DFT results

Ba₂Sc₂O₅ in Pbam, #55 / DFT (r2SCAN) / pressure coefficient dω/dp of the highest optical phonon 5.4 cm-1/GPa / Grüneisen parameter γi of the highest-wavenumber mode 0.81 / γ_min for phonon modes with ω ≥ 50 cm-1 -0.1 / bulk modulus (K) 108 GPa